| formula | symmetry | functional | result |
|---|---|---|---|
| Cu2CdGeTe2Se2 | C2 | r²SCAN+rVV10 | flatness of the equilibrium crystal shape 1.154; percentage area of the main crystallographic form in the equilibrium habit 19 %; mean surface energy of the equilibrium morphology 0.52 J m-2 |
| magnetoplumbite-type SrAl12O19 | - | r²SCAN | flatness of the equilibrium crystal shape 1; mean surface energy of the equilibrium morphology 1.91 J m-2; nanoparticle formation energy (size 5 nm) -3.178 eV per atom |